Sr₂ZnGe (P2₁/m) by r2SCAN => E_f -0.5 eV/atom